First-principles data

According to HSE06, Sr2CuO2Cl (R-3m) has a computed band-gap energy of 4.23 eV.
According to HSE06, Mg2FeH6 (Fm-3m) has a computed band-gap energy of 4.25 eV.